compound	space group	method	result
Sc6GaTe5	C2/m, monoclinic	r2SCAN+rVV10	Im ε_inter at ħω = 3 eV 8.0; Im ε_inter at ħω = 5 eV 8.8
LaMg2Ge2	I4/mmm	DFT (r2SCAN)	Im ε_inter at ħω = 3 eV 14; Im ε_inter at ħω = 5 eV 8.8
LaCuSbO	P4/nmm, tetragonal	DFT (r2SCAN)	Im ε_inter at ħω = 3 eV 11; Im ε_inter at ħω = 5 eV 6.8
Pd2Pt3Cu2	C2/m, monoclinic	DFT (r2SCAN)	Im ε_inter at ħω = 3 eV 10; Im ε_inter at ħω = 5 eV 4.9
La3Pd4Al7	C2/m, monoclinic	DFT (r2SCAN)	Im ε_inter at ħω = 3 eV 11; Im ε_inter at ħω = 5 eV 7.7
LaRhSi	P4/nmm	DFT (r2SCAN)	Im ε_inter at ħω = 0.5 eV 23; Im ε_inter at ħω = 0.75 eV 46; Im ε_inter at ħω = 1 eV 41; Im ε_inter at ħω = 1.25 eV 28; Im ε_inter at ħω = 1.5 eV 26; Im ε_inter at ħω = 2 eV 13
Ag5Au5Al2	C2/m	DFT (r2SCAN)	Im ε_inter at ħω = 3 eV 5.4; Im ε_inter at ħω = 5 eV 4.0
SbSe2	R-3m, rhombohedral	r2SCAN+rVV10	Im ε_inter at ħω = 3 eV 15; Im ε_inter at ħω = 5 eV 11
CaPtCuAl5	Imm2, orthorhombic	DFT (r2SCAN)	Im ε_inter at ħω = 3 eV 17; Im ε_inter at ħω = 5 eV 5.2
La2Ga4Al3	Cmce, orthorhombic	DFT (r2SCAN)	Im ε_inter at ħω = 3 eV 17; Im ε_inter at ħω = 5 eV 7.5
YbNiC2	Amm2, orthorhombic	DFT (r2SCAN)	Im ε_inter at ħω = 0.5 eV 7.6; Im ε_inter at ħω = 0.75 eV 9.3; Im ε_inter at ħω = 1 eV 8.3; Im ε_inter at ħω = 1.25 eV 8.7; Im ε_inter at ħω = 1.5 eV 9.7; Im ε_inter at ħω = 2 eV 11
Cu2ZnMnS4	I-42m, tetragonal	DFT (r2SCAN)	Im ε_inter at ħω = 0.5 eV 57; Im ε_inter at ħω = 0.75 eV 14; Im ε_inter at ħω = 1 eV 4.7; Im ε_inter at ħω = 1.25 eV 2.2; Im ε_inter at ħω = 1.5 eV 1.1; Im ε_inter at ħω = 2 eV 0.53
ScAu5	P-62m, hexagonal	DFT (r2SCAN)	Im ε_inter at ħω = 0.5 eV 72; Im ε_inter at ħω = 0.75 eV 34; Im ε_inter at ħω = 1 eV 23; Im ε_inter at ħω = 1.25 eV 13; Im ε_inter at ħω = 1.5 eV 11; Im ε_inter at ħω = 2 eV 14
Ba2Pt6GeAs	R-3m, rhombohedral	DFT (r2SCAN)	Im ε_inter at ħω = 3 eV 13; Im ε_inter at ħω = 5 eV 6.0
Mg2Ti2Pt3	R3m	DFT (r2SCAN)	Im ε_inter at ħω = 3 eV 12; Im ε_inter at ħω = 5 eV 8.8
Sr3Ir2Ge4	C2/m	DFT (r2SCAN)	Im ε_inter at ħω = 0.5 eV 28; Im ε_inter at ħω = 0.75 eV 22; Im ε_inter at ħω = 1 eV 22; Im ε_inter at ħω = 1.25 eV 21; Im ε_inter at ħω = 1.5 eV 21; Im ε_inter at ħω = 2 eV 11
Sr2Pt	Fm-3m	DFT (r2SCAN)	Im ε_inter at ħω = 3 eV 2.3; Im ε_inter at ħω = 5 eV 5.8
Sr2TlSi2	Cmmm, orthorhombic	DFT (r2SCAN)	Im ε_inter at ħω = 3 eV 9.4; Im ε_inter at ħω = 5 eV 5.0
EuYbSi4N7	P6_3mc, hexagonal	DFT (r2SCAN)	Im ε_inter at ħω = 3 eV 0.70; Im ε_inter at ħω = 5 eV 2.6
YPdGa5	P4/mmm, tetragonal	DFT (r2SCAN)	Im ε_inter at ħω = 3 eV 16; Im ε_inter at ħω = 5 eV 7.2
Sc4AgAl3	I4/mmm, tetragonal	DFT (r2SCAN)	Im ε_inter at ħω = 0.5 eV 18; Im ε_inter at ħω = 0.75 eV 12; Im ε_inter at ħω = 1 eV 17; Im ε_inter at ħω = 1.25 eV 26; Im ε_inter at ħω = 1.5 eV 33; Im ε_inter at ħω = 2 eV 21
La3Ga4Al7	C2/m, monoclinic	DFT (r2SCAN)	Im ε_inter at ħω = 0.5 eV 100; Im ε_inter at ħω = 0.75 eV 69; Im ε_inter at ħω = 1 eV 57; Im ε_inter at ħω = 1.25 eV 47; Im ε_inter at ħω = 1.5 eV 35; Im ε_inter at ħω = 2 eV 27
GaAl11	P6/mmm, hexagonal	DFT (r2SCAN)	Im ε_inter at ħω = 3 eV 3.9; Im ε_inter at ħω = 5 eV 0.85
Sc3Se4	C2/m	DFT (r2SCAN)	Im ε_inter at ħω = 0.5 eV 5.0; Im ε_inter at ħω = 0.75 eV 4.9; Im ε_inter at ħω = 1 eV 2.7; Im ε_inter at ħω = 1.25 eV 1.3; Im ε_inter at ħω = 1.5 eV 1.1; Im ε_inter at ħω = 2 eV 0.84